{"formula": "Sr3MnNi2O9", "sg": "P-3m1", "xc": "HSE06 hybrid DFT", "remark": "doubtful: it includes the strain energy of another functional's geometry", "excess enthalpy over a mechanical mixture of Pm-3m SrNiO3 and Pm-3m SrMnO3 [meV atom⁻¹]": 13.78}